First-principles data

- monoclinic Ga₂Fe₅Mn₅ [C2/m]: r2SCAN elastic constant (C44) 105 GPa, elastic constant (C55) 100 GPa, elastic constant (C66) 80.6 GPa, elastic constant (C15) -5.4 GPa, elastic constant (C25) 3.4 GPa, elastic constant (C35) -6.5 GPa
- orthorhombic Sr₂BaNa₃Sb₃ [Amm2]: r2SCAN+rVV10 elastic constant (C11) 68.2 GPa, elastic constant (C12) 18.9 GPa, elastic constant (C13) 18.9 GPa, elastic constant (C22) 58.6 GPa, elastic constant (C23) 14.4 GPa, elastic constant (C33) 54.7 GPa
- orthorhombic Ir₆MnTi₅ [Immm]: r2SCAN elastic constant (C44) 107 GPa, elastic constant (C55) 142 GPa, elastic constant (C66) 88.1 GPa
- La2Cu2O5 [P-1]: r2SCAN elastic constant (C24) -5.8 GPa, elastic constant (C25) 10.5 GPa, elastic constant (C26) -0.6 GPa, elastic constant (C34) 6.4 GPa, elastic constant (C35) 16.4 GPa, elastic constant (C36) -3.7 GPa